{"compound": "aq. HO2⁻ oxidation of Si(GeH3)(OH)2-GeH3 (Si-Ge bond, cluster model for SiGe)", "system": "microsolvated by 2 additional H2O, c(etchant) = 1 mol/L, oxidation in multiple steps", "method": "B3LYP-D4/C-PCM", "remark": "this method missed its lab check; rough, as its top isn't a saddle; ωB97M-V's barriers for Ge and SiGe are far above those from measured etch rates", "ΔG(lower → upper point) at T = 25 °C using the barrier-determining pair from ωB97M-V [kJ mol⁻¹]": 36.4}
{"compound": "(101) surface of α-cristobalite SiO2 with 4.9 Q³ silanols per nm²", "system": "reaction In-O-H* + ZnEt2 → In-O-ZnEt* + C2H6 (next cycle's ligand exchange; following O-H* + InMe3 → O-InMe2* + CH4 and then O-InMe2* + H2O → O-InMe(OH)* + CH4 and then O-InMe(OH)* + H2O → O-In(OH)2* + CH4; the grafted In is bonded to one O and one OH of the surface), slab area 1.63 nm² per cell", "method": "RPBE//r2SCAN+rVV10", "remark": "not checked against measurements; other bonds change too; the starting surface has a lower form", "E(separated products) − E(separated reactants) [eV]": -0.85, "net energy change for adsorption plus surface reaction, starting from separated reactants and excluding product desorption [eV]": -0.61, "ΔE for desorption of the volatile product [eV]": -0.24}
{"compound": "Hf–O bond-breaking reaction in the etching of HfO2 by aqueous HF2⁻ with NH4⁺, modeled by the Hf(OH)3-OHf(OH)3 cluster", "system": "microsolvated by 3 additional H2O, c(preassociated etchant) = 1 mol/L, entering ligand first adds to the metal center", "method": "LC-ωPBE-D3(BJ)/SMD//B3LYP-D4", "remark": "this method missed its lab check; no saddle was found, so a constrained structure stands in for it; includes the metal's uptake of water; the metal may hold too few waters; forms with a further bridge, which can be much lower, were left out", "G(TS1) − G(separated reactants) for Hf–F formation at 25 °C [kJ mol⁻¹]": -77.0}
{"compound": "fluorinated α-Al2O3(1-102) with 8.2 terminal F and 8.2 μ-F per square nanometre", "system": "surface O atom (bonded to 3 Al; 2.4 Å below the adsorbate-free surface's top heavy atom) beside reacted HfCl4 (split into Cl3Hf (on F) and Cl (on Al)), surface concentration Γ = 0.82 nm⁻²", "method": "PBEsol ΔSCF on r2SCAN+rVV10 geometries", "remark": "its lab check passed, but had no case like this; the surface is metastable, as it has a lower form; other products may be lower", "EB(O 1s) (adsorbate-free surface E_vac = 0, calibrated to one experimental line) [eV]": 539.83, "EB(O 1s) − EB(substrate O 1s) [eV]": -1.15}
{"compound": "aluminium nitride", "system": "substitutional C on the N site neighboring substitutional Sc on the Al site, charge 0, spin 1/2, about C3v symmetry, nucleus: Sc with 3 N at 2.04 to 2.05 Å and 1 C at 2.12 Å, part of the defect, 2.12 Å from the atom with the most spin", "method": "HSE06", "net unpaired spin inside the atomic Voronoi polyhedron [electrons]": 0.137, "spin-up minus spin-down s occupation in the atom's PAW sphere [electrons]": 0.025, "site-projected net spin of p character (PAW sphere) [electrons]": 0.033, "Nd↑ − Nd↓ in the atom's PAW sphere [electrons]": 0.121}
{"compound": "elemental silicon", "system": "S substitutional neighboring a Zn substitutional, net magnetization 1 μB (q = +1), 0 μB (q = 0)", "method": "HSE06", "(+/0) donor level above the valence band [eV]": 0.03, "(+/0) donor level below the conduction band [eV]": 1.11}
{"compound": "gallium monoarsenide", "system": "substitutional Nb on the Ga site, net magnetization 1 μB (q = +1), 2 μB (q = 0)", "method": "HSE06", "remark": "such values missed their lab check", "E_rel (q = +1, from the q = 0 geometry) [eV]": 0.10, "mean number of phonons emitted (Huang–Rhys factor) on relaxing in charge state +1 from the charge 0 geometry": 4.9, "ħΩ (charge +1, +1/0 configuration coordinate) [meV]": 20, "E_rel (q = 0, from the q = +1 geometry) [eV]": 0.11, "mean number of phonons emitted (Huang–Rhys factor) on relaxing in charge state 0 from the charge +1 geometry": 4.9, "ħΩ (charge 0, +1/0 configuration coordinate) [meV]": 21}
{"compound": "(111)-oriented germanium in which every top surface atom carries one H atom", "system": "etch step (*Ge)Si(OH)3 + HF(g) + H2O(g) → *GeH + H2O(g) + SiF(OH)3(g) (HF breaking the last Si-Ge back bond, with H2O as the proton's relay), supercell cross-section 1.25 nm²", "method": "r2SCAN+rVV10", "remark": "its k-points omit Γ, so the gap may be too wide", "slab valence band maximum (VBM) including surface states, relative to vacuum, before reaction [eV]": -4.57, "LUMO level of the slab before the etch step (E_vac = 0) [eV]": -3.09, "vacuum-aligned highest occupied level of the product slab, free of gaseous products [eV]": -4.69, "E_LUMO − E_vac of the slab (after the step, any gaseous product desorbed) [eV]": -3.20}